First-principles data

[GGA-PBEsol] CsLiCdTeSe [C2221, No. 20]: longitudinal acoustic velocity (polycrystalline average) = 2.678 km s⁻¹, shear sound speed (polycrystalline) = 1.474 km s⁻¹, Debye temperature ΘD from the average sound velocity = 156.9 K
[GGA-PBEsol] Ti2Ni2Ga [Cmmm]: longitudinal acoustic velocity (polycrystalline average) = 5.371 km s⁻¹, shear sound speed (polycrystalline) = 2.681 km s⁻¹, Debye temperature ΘD from the average sound velocity = 375.7 K
[GGA-PBEsol] CdIn2SiAs3P [Cm]: longitudinal acoustic velocity (polycrystalline average) = 4.495 km s⁻¹, shear sound speed (polycrystalline) = 2.430 km s⁻¹, Debye temperature ΘD from the average sound velocity = 275.6 K
[MACE-MPA-0 (machine-learned potential)] Ni3PdCd8 [Pm-3m, No. 221]: longitudinal acoustic velocity (polycrystalline average) = 3.276 km s⁻¹, shear sound speed (polycrystalline) = 1.433 km s⁻¹, Debye temperature ΘD from the average sound velocity = 175.6 K